Computed values

Formula, Space group, Case, Functional, Result
Sc6SiTe5, C2/m, -, DFT-PBEsol, electronic DOS in a window of about ±0.4 eV centered on the Fermi energy 0.523 states/eV per atom
MnNa2Se4Sn, I-4, "substitutional chromium impurity at the manganese site, substituted fraction x = 1/4", DFT-PBEsol, total magnetic moment per cell 1 Bohr magnetons; largest on-site spin moment 4.148 Bohr magnetons